Computed values

r2SCAN ΔSCF on r2SCAN+rVV10 geometries predicts that an N atom (in C6H19GaN3; bonded to 2 C and Ga; accepting an H bond from O) of reacted Ga(NMe2)3 (turned into C6H19GaN3 (with H from the slab, on O)) on SiO$_{2}$(101) (α-cristobalite, single SiOH: 4.9 nm⁻²) (0.61 nm⁻² coverage) (remark: its lab check passed, but had no case like this; other products may be lower) has a core-level N 1s binding energy (from the vacuum level of the adsorbate-free surface, calibrated to one measured line) of 404.36 eV.
PBEsol ΔSCF on r2SCAN+rVV10 geometries gives an N atom (in Cl4H2NSi2; bonded to 2 H and Si; donating an H bond to N) of the adsorbed product of the step N-Si(SiCl3)Cl2* + NH3 → N-Si(SiCl3)Cl(NH2)* + HCl (earlier: Si2Cl6 binds at N-H and loses Cl as HCl; SiCl3 = trichlorosilyl) on β-Si3N4(0001) with 6.0 NH2 and 6.0 NH per nm² (coverage 0.67 per nm²) (remark: its lab check passed, but had no case like this; the product may have lower forms) a core-level N 1s binding energy (from the vacuum level of the adsorbate-free surface, calibrated to one measured line) of 402.48 eV and a core-level N 1s binding-energy shift (relative to the substrate's own line) of 1.93 eV.